Computed values

Compound	Space group	Case	Theory	Remark	Result	expt.
Co3NiSi8	C2/m, #12	(100) in-plane biaxial strain of +3%	PBEsol	-	mean density of states in a window of roughly ±0.4 eV centred on E_F 0.291 states/eV per atom; strain energy 25.12 meV per atom; half-trace of the in-plane stress tensor (compression negative) 10.21 GPa	-
hexagonal GeSb4Te7	P-3m1	-	HSE06	doubtful: the step to a band edge, which was taken from another method's bands, may not hold here	theoretical electronic band gap 0.37 eV	GeSb4Te7 (amorphous): optical gap = 0.5 eV (film, optical transmission)